DFT results

With transition-state theory with Eckart tunneling on ωB97M-V//ωB97X-D3(BJ), we obtain for the gas-phase reaction Hf(CH3O)(MeCp)2(CH3) + Si(O)(OSiH3)2 → Hf(OSi(OSiH3)2(cyclo[C(CH3)CHCHCHCH]))(CH3O)(MeCp)(CH3) (second reactant: a molecular model of a silanone, which is an Si=O; surface modeled: silica) (remark: not checked against measurements) a base-10 logarithm of the high-pressure-limit probability of reaction per collision at 100 °C of -8.1, a base-10 logarithm of the high-pressure-limit probability of reaction per collision at 200 °C of -7.8, a base-10 logarithm of the high-pressure-limit probability of reaction per collision at 300 °C of -7.5 and a base-10 logarithm of the high-pressure-limit probability of reaction per collision at 400 °C of -7.4.
With transition-state theory with Eckart tunneling on ωB97M-V//ωB97X-D3(BJ), we obtain for the gas-phase ligand-exchange reaction Sn(N(CH3)2)4 + Al(CH3)3 → Sn(N(CH3)2)3(CH3) + Al(N(CH3)2)(CH3)2 (remark: not checked against measurements; overstated, as the saddle lies below the reactants) a base-10 logarithm of the high-pressure-limit probability of reaction per collision at 100 °C of -0.1, a base-10 logarithm of the high-pressure-limit probability of reaction per collision at 200 °C of -0.8, a base-10 logarithm of the high-pressure-limit probability of reaction per collision at 300 °C of -1.7 and a base-10 logarithm of the high-pressure-limit probability of reaction per collision at 400 °C of -2.3.
With transition-state theory with Eckart tunneling on ωB97M-V//ωB97X-D3(BJ) (ωB97X-V for some structures), we obtain for the gas-phase ligand exchange RuCl2(CO)3 + Al(CH3)3 → Ru(CH3)Cl(CO)3 + Al(CH3)2Cl (remark: not checked against measurements; in ωB97M-V at 300 °C it's limited by collisions, so only an upper bound; overstated, as the saddle lies below the reactants; the pair may be trapped as a complex) a base-10 logarithm of the high-pressure-limit probability of reaction per collision at 100 °C of 0.0, a base-10 logarithm of the high-pressure-limit probability of reaction per collision at 200 °C of 0.0, a base-10 logarithm of the high-pressure-limit probability of reaction per collision at 300 °C of 0.0 and a base-10 logarithm of the high-pressure-limit probability of reaction per collision at 400 °C of 0.0.
Calculations on the metathesis reaction TaBr5 + BCl3 → TaBr4Cl + BBrCl2 in the gas phase with transition-state theory with Eckart tunneling on ωB97M-V//ωB97X-D3(BJ) (remark: not checked against measurements) yield a base-10 logarithm of the high-pressure-limit probability of reaction per collision at 100 °C of -6.8, a base-10 logarithm of the high-pressure-limit probability of reaction per collision at 200 °C of -6.5, a base-10 logarithm of the high-pressure-limit probability of reaction per collision at 300 °C of -6.3 and a base-10 logarithm of the high-pressure-limit probability of reaction per collision at 400 °C of -6.2.
Calculations on the metathesis reaction SiBr4 + SiH(CH3)3 → SiHBr3 + SiBr(CH3)3 in the gas phase with transition-state theory with Eckart tunneling on ωB97M-V//ωB97X-D3(BJ) (remark: not checked against measurements) yield a base-10 logarithm of the high-pressure-limit probability of reaction per collision at 100 °C of -27.4, a base-10 logarithm of the high-pressure-limit probability of reaction per collision at 200 °C of -22.7, a base-10 logarithm of the high-pressure-limit probability of reaction per collision at 300 °C of -19.6 and a base-10 logarithm of the high-pressure-limit probability of reaction per collision at 400 °C of -17.5.
Calculations on the protolytic elimination of HF from ReF6 + CH3OH to form Re(CH3O)F5 in the gas phase with transition-state theory with Eckart tunneling on ωB97M-V//ωB97X-D3(BJ) (remark: this method missed its lab check on rates; strong spin-orbit coupling is left out) yield a base-10 logarithm of the high-pressure-limit probability of reaction per collision at 100 °C of -10.3, a base-10 logarithm of the high-pressure-limit probability of reaction per collision at 200 °C of -9.2, a base-10 logarithm of the high-pressure-limit probability of reaction per collision at 300 °C of -8.5 and a base-10 logarithm of the high-pressure-limit probability of reaction per collision at 400 °C of -8.0.
Calculations on the gas-phase ligand exchange via proton transfer Al(CH3)2Cl + (CH3)3CNH2 → Al((CH3)3CNH)(CH3)Cl + CH4 with transition-state theory with Eckart tunneling on ωB97M-V//ωB97X-D3(BJ) (remark: this method missed its lab check on rates) yield a base-10 logarithm of the high-pressure-limit probability of reaction per collision at 100 °C of -7.9, a base-10 logarithm of the high-pressure-limit probability of reaction per collision at 200 °C of -7.6, a base-10 logarithm of the high-pressure-limit probability of reaction per collision at 300 °C of -7.4 and a base-10 logarithm of the high-pressure-limit probability of reaction per collision at 400 °C of -7.2.
With transition-state theory with Eckart tunneling on ωB97M-V//ωB97X-D3(BJ), we obtain for the protolytic elimination of HCl from WO2Cl2 + HBr to form WO2BrCl in the gas phase (remark: this method missed its lab check on rates) a base-10 logarithm of the high-pressure-limit probability of reaction per collision at 100 °C of -12.2, a base-10 logarithm of the high-pressure-limit probability of reaction per collision at 200 °C of -10.5, a base-10 logarithm of the high-pressure-limit probability of reaction per collision at 300 °C of -9.4 and a base-10 logarithm of the high-pressure-limit probability of reaction per collision at 400 °C of -8.5.
Calculations on the protolytic elimination of HF from RuF5 + HCl to form RuClF4 in the gas phase with transition-state theory with Eckart tunneling on ωB97M-V//ωB97X-D3(BJ) (remark: this method missed its lab check on rates; in ωB97M-V at 300 °C it's limited by collisions, so only an upper bound; overstated, as the saddle lies below the reactants) yield a base-10 logarithm of the high-pressure-limit probability of reaction per collision at 100 °C of 0.0, a base-10 logarithm of the high-pressure-limit probability of reaction per collision at 200 °C of 0.0, a base-10 logarithm of the high-pressure-limit probability of reaction per collision at 300 °C of -0.1 and a base-10 logarithm of the high-pressure-limit probability of reaction per collision at 400 °C of -0.4.
With transition-state theory with Eckart tunneling on ωB97M-V//ωB97X-D3(BJ), we obtain for the gas-phase oxidative addition Mo(CH2CHCHCH2)2 + Si2H6 → Mo(CH2CHCHCH2)2(SiH3)2 (remark: this method missed its lab check on rates; needs a change of spin, so may be far slower; may be far slower at low pressure; a path in another spin may be far faster) a decadic logarithm of the limiting high-pressure reaction probability per collision for the S = 1 pathway at 100 °C of -9.7, a decadic logarithm of the limiting high-pressure reaction probability per collision for the S = 1 pathway at 200 °C of -8.9, a decadic logarithm of the limiting high-pressure reaction probability per collision for the S = 1 pathway at 300 °C of -8.3 and a decadic logarithm of the limiting high-pressure reaction probability per collision for the S = 1 pathway at 400 °C of -7.9.
With transition-state theory with Eckart tunneling on ωB97M-V//ωB97X-D3(BJ), we obtain for the Si(CH3)3 + SiCl4 abstraction channel of the gas-phase SiCl(CH3)3 + SiCl3 reaction a base-10 logarithm of the high-pressure-limit probability of reaction per collision at 100 °C of -18.1, a base-10 logarithm of the high-pressure-limit probability of reaction per collision at 200 °C of -15.4, a base-10 logarithm of the high-pressure-limit probability of reaction per collision at 300 °C of -13.7 and a base-10 logarithm of the high-pressure-limit probability of reaction per collision at 400 °C of -12.4.
With transition-state theory with Eckart tunneling on ωB97M-V//ωB97X-D3(BJ), we obtain for Ir(Me-amd)(CO)2(g) + CH3(g) → Ir(CH3NC(CH3)NCH2)(CO)2(g) + CH4(g) (Me-amd: N,N'-dimethylacetamidinate) (remark: not checked against measurements) a base-10 logarithm of the high-pressure-limit probability of reaction per collision at 100 °C of -8.0, a base-10 logarithm of the high-pressure-limit probability of reaction per collision at 200 °C of -7.3, a base-10 logarithm of the high-pressure-limit probability of reaction per collision at 300 °C of -6.8 and a base-10 logarithm of the high-pressure-limit probability of reaction per collision at 400 °C of -6.3.